Calculated properties

rock-salt NaBr (space group Fm-3m), (001) surface, 14.8 Å film by PBE+D3 (remark: doubtful: it includes the strain energy of another functional's geometry) -> surface energy 0.27 J/m²; vs measured: surface energy 0.178 J/m² ((001) face, extrapolated to 0 K, cleavage or contact angle)
TiVC2 (space group P4/mmm), (110) surface, 6.3 Å film by SevenNet-l3i5 (machine-learned potential) -> surface energy 1.76 J/m²
hexagonal close-packed zinc metal, (0001) surface, 10.2 Å thick layer by LDA (remark: doubtful: it includes the strain energy of another functional's geometry) -> surface energy 0.50 J/m²; vs measured: surface energy 0.575 J/m² (hcp, single crystal, (0001) face, cleavage)
In2GaAs2Sb (space group P3m1, trigonal), (11-20) surface, 6.5 Å thick layer by PBEsol -> surface energy 0.48 J/m²
GaAlAs2 (space group P3m1, trigonal), (11-20) surface, 6.0 Å thick layer by PBE+D3 (remark: doubtful: it includes the strain energy of another functional's geometry) -> surface energy 0.81 J/m²
α-ZrSi (space group Pnma), (010) surface, 5.7 Å film by PBEsol -> surface energy 2.03 J/m²
BaSrF4 (space group R-3m, rhombohedral), (11-20) surface, 8.6 Å thick layer by PET-MAD-S 1.6 (machine-learned potential) -> surface energy 0.53 J/m²
NbMoAs4 (space group C2/m, monoclinic), (100) surface, 16.8 Å thick layer by PBEsol (remark: doubtful: it includes the strain energy of another functional's geometry) -> surface energy 0.50 J/m²
PtPd3Ni2Si3 (space group Amm2, orthorhombic), (010) surface, 21.1 Å thick layer by PBEsol -> surface energy 2.14 J/m²
hexagonal cadmium(II) telluride, (10-10) surface, 16.2 Å thick layer by Stillinger-Weber (force field) -> surface energy 0.48 J/m²
BaNi2As2 (space group C2/m, monoclinic), (001) surface, 7.9 Å thick layer by PBE -> surface energy 0.56 J/m²
Li2AgSn (space group Fm-3m, cubic), (110) surface, 8.9 Å thick layer by rSCAN (remark: doubtful: it includes the strain energy of another functional's geometry) -> surface energy 0.46 J/m²
HfTa2NbC4 (space group C2/m, monoclinic), (010) surface, 7.9 Å thick layer by PBEsol -> surface energy 3.64 J/m²
face-centered cubic palladium, (111) surface, 6.7 Å thick layer by LDA (remark: doubtful: it includes the strain energy of another functional's geometry) -> surface energy 1.94 J/m²; vs measured: Pd (fcc, Fm-3m): mean surface energy 2.1 J/m²
SrZrO2 (space group R3m, rhombohedral), (11-20) surface, 5.4 Å thick layer by r²SCAN -> surface energy 0.53 J/m²
Cu3Ti-type Cu3Sn, (100) surface, 8.5 Å thick layer by PET-OMAD-S (machine-learned potential) -> surface energy 1.03 J/m²
KYS2 (space group R-3m, rhombohedral), (11-20) surface, 6.1 Å thick layer by PET-OMat-S (machine-learned potential) -> surface energy 0.72 J/m²
LaAgO2 (space group R-3m, rhombohedral), (11-20) surface, 3.8 Å thick layer by MACE-MPA-0 (machine-learned potential) -> surface energy 0.62 J/m²
GeSn2N4 (space group P21/m, monoclinic), (010) surface, 6.6 Å thick layer by MACE-MPA-0 (machine-learned potential) -> surface energy 1.30 J/m²
HgZnSe2 (space group P3m1, trigonal), (11-20) surface, 8.3 Å thick layer by PET-MAD-S 1.6 (machine-learned potential) -> surface energy 0.23 J/m²
magnesium monoxide (space group Fm-3m, cubic), (110) surface, 11.9 Å thick layer by MACE-MPA-0 (machine-learned potential) -> surface energy 1.98 J/m²; vs measured: MgO (Fm-3m): mean surface energy 1.2 J/m² (approximate)
Al4PAs3 (space group Cm, monoclinic), (010) surface, 7.9 Å thick layer by PBEsol -> surface energy 0.75 J/m²
alpha-cristobalite germanium oxide (space group P41212, tetragonal), (001) surface, 9.1 Å thick layer by PBE -> surface energy 1.36 J/m²
RuIr (space group P4/mmm), (110) surface, 5.7 Å film by PET-OMat-S (machine-learned potential) -> surface energy 3.16 J/m²